According to r2SCAN+U, cuprorivaite (calcium copper silicate) has a free path beyond which half of the heat is carried at 300 K by the Boltzmann equation in r2SCAN+U of 2.3 nm and a share of the heat-carrying phonons' scattering that is by four-phonon collisions at 300 K by the Boltzmann equation in r2SCAN+U of 28.5 %.

According to r2SCAN+U, Mn₅O₈ (space group C2/m) has a free path beyond which half of the heat is carried at 300 K by the Boltzmann equation in r2SCAN+U of 50.8 nm and a share of the heat-carrying phonons' scattering that is by four-phonon collisions at 300 K by the Boltzmann equation in r2SCAN+U of 4.9 %.

At the r2SCAN+U level, Mg₂VO₃ (space group P-3m1) shows a free path beyond which half of the heat is carried at 300 K by the Boltzmann equation in r2SCAN+U of 27.5 nm, a share of the heat-carrying phonons' scattering that is by four-phonon collisions at 300 K by the Boltzmann equation in r2SCAN+U of 7.1 % and a share of the lattice thermal conductivity in r2SCAN+U at 300 K that is left in grains of 50 nm of 54.9 %.

According to r2SCAN+U, copper metagermanate (CuGeO₃) (space group R-3) has a free path beyond which half of the heat is carried at 300 K by the Boltzmann equation in r2SCAN+U of 39.6 nm and a share of the heat-carrying phonons' scattering that is by four-phonon collisions at 300 K by the Boltzmann equation in r2SCAN+U of 28.0 %.

At the r2SCAN+U level, monoclinic CuMnO₂ shows a free path beyond which half of the heat is carried at 300 K by the Boltzmann equation in r2SCAN+U of 71.0 nm, a share of the heat-carrying phonons' scattering that is by four-phonon collisions at 300 K by the Boltzmann equation in r2SCAN+U of 14.0 % and a share of the lattice thermal conductivity in r2SCAN+U at 300 K that is left in grains of 50 nm of 43.6 %.

According to r2SCAN+U, monoclinic copper(II) oxide has a free path beyond which half of the heat is carried at 300 K by the Boltzmann equation in r2SCAN+U of 70.0 nm and a share of the heat-carrying phonons' scattering that is by four-phonon collisions at 300 K by the Boltzmann equation in r2SCAN+U of 7.5 %.

At the r2SCAN+U level, Ni₂Co(PO₄)₂ (space group P2₁) shows a free path beyond which half of the heat is carried at 300 K by the Boltzmann equation in r2SCAN+U of 39.6 nm, a share of the heat-carrying phonons' scattering that is by four-phonon collisions at 300 K by the Boltzmann equation in r2SCAN+U of 4.6 % and a rise in the lattice thermal conductivity in r2SCAN+U at 300 K with one isotope of each element of 0.47 %.

According to r2SCAN+U, dicalcium cuprate (Ca₂CuO₃) (space group Immm) has a free path beyond which half of the heat is carried at 300 K by the Boltzmann equation in r2SCAN+U of 17.7 nm and a share of the heat-carrying phonons' scattering that is by four-phonon collisions at 300 K by the Boltzmann equation in r2SCAN+U of 8.6 %.

At the r2SCAN+U level, CaNiSi₂O₆ (space group C2/c) shows a free path beyond which half of the heat is carried at 300 K by the Boltzmann equation in r2SCAN+U of 26.5 nm and a share of the heat-carrying phonons' scattering that is by four-phonon collisions at 300 K by the Boltzmann equation in r2SCAN+U of 7.0 %.

According to r2SCAN+U, iron(III) antimonate (FeSbO₄) (space group Cmmm) has a free path beyond which half of the heat is carried at 300 K by the Boltzmann equation in r2SCAN+U of 58.4 nm and a share of the heat-carrying phonons' scattering that is by four-phonon collisions at 300 K by the Boltzmann equation in r2SCAN+U of 3.9 %.

According to r2SCAN+U, ZnFeGe₂O₆ (space group C2/c) has a free path beyond which half of the heat is carried at 300 K by the Boltzmann equation in r2SCAN+U of 34.7 nm and a share of the heat-carrying phonons' scattering that is by four-phonon collisions at 300 K by the Boltzmann equation in r2SCAN+U of 10.3 %.

At the r2SCAN+U level, nickel orthogermanate (Ni₂GeO₄) (space group Fd-3m) shows a free path beyond which half of the heat is carried at 300 K by the Boltzmann equation in r2SCAN+U of 180.8 nm and a share of the heat-carrying phonons' scattering that is by four-phonon collisions at 300 K by the Boltzmann equation in r2SCAN+U of 3.1 %.